Calculated properties

| Crystal | Space group | System | Method | Remark | Smallest-magnitude principal value of the ¹⁴N hyperfine tensor [MHz] | ¹⁴N principal hyperfine coupling constant (middle by magnitude) [MHz] | ¹⁴N HFC tensor principal value of greatest magnitude [MHz] | Core contribution to A_iso(¹⁴N) [MHz] |
|---|---|---|---|---|---|---|---|---|
| AlN | - | Zn replacing Al, charge 0, spin 1/2, about C3v symmetry, nucleus: N with 3 Al at 1.90 Å and 1 Zn at 2.23 Å, with the most spin | HSE06 hybrid DFT | - | -11.3 | -11.3 | 77.8 | -29.6 |
| cubic BN | - | defect pair of Mg replacing B and a B-site vacancy, charge -1, spin 1/2, about C1 symmetry, nucleus: N with 3 B at 1.48 to 1.51 Å, 2.8 Å from the atom with the most spin | HSE06 hybrid DFT | the ground state is unsure | 12.8 | 12.8 | 42.7 | -9.58 |
| beta-Si₃N₄ | P6₃/m, hexagonal | Pd replacing Si, charge -3, spin 1/2, about C1 symmetry, nucleus: N with 2 Si at 1.63 to 1.65 Å and 1 Pd at 2.01 Å, 2.01 Å from the atom with the most spin | HSE06 hybrid DFT | - | 5.38 | 5.66 | 11.9 | -1.40 |
| alpha-Al2O3 | R-3c | N on O's site next to Zn on Al's site, charge +1, spin 1/2, about C1 symmetry, nucleus: N with 1 O at 1.42 Å, 2 Al at 1.94 to 2.03 Å and 1 Zn at 2.22 Å, part of the defect and with the most spin | HSE06 hybrid DFT | this charge is never the stable one | -8.39 | -9.57 | 107 | -38.4 |
| GaN | - | defect pair of Sc replacing Ga and Zn replacing Ga, charge 0, spin 1/2, about Cs symmetry, nucleus: N with 2 Ga at 1.91 Å, 1 Zn at 1.97 Å and 1 Sc at 2.06 Å, 3.25 Å from the atom with the most spin | HSE06 hybrid DFT | - | -1.25 | -1.27 | 12.8 | -4.74 |
| rutile SnO2 | P42/mnm | N on O's site next to N on O's site, charge -1, spin 1/2, about Cs symmetry, nucleus: N with 3 Sn at 2.10 to 2.11 Å, part of the defect and with the most spin | HSE06 hybrid DFT | - | -9.27 | -9.78 | 113 | -42.2 |
| Si2N2O | Cmc21 | vanadium (V, which isn't a vacancy) on Si's site, charge -2, spin 3/2, about C1 symmetry, nucleus: N with 2 Si at 1.65 Å and 1 V at 2.05 Å, 2.05 Å from the atom with the most spin | HSE06 hybrid DFT | - | -2.64 | -3.47 | -3.57 | -0.20 |
| MgO | Fm-3m | Li on Mg's site next to N on O's site, charge +1, spin 1/2, about C1 symmetry, nucleus: N with 1 O at 1.44 Å, 1 Li at 1.90 Å and 3 Mg at 2.01 to 2.32 Å, part of the defect and with the most spin | HSE06 hybrid DFT | this charge is never the stable one | -12.8 | -14.1 | 98.6 | -36.5 |
| A-La₂O₃ | - | defect pair of N replacing O and Zr replacing La, charge +3, spin 1/2, on the O site with 4 La at a mean 2.39 Å, about C1 symmetry, nucleus: N with 1 O at 1.36 Å, 1 Zr at 2.25 Å and 3 La at 2.57 to 3.26 Å, part of the defect and with the most spin | HSE06 hybrid DFT | - | -8.43 | -11.9 | 91.5 | -33.9 |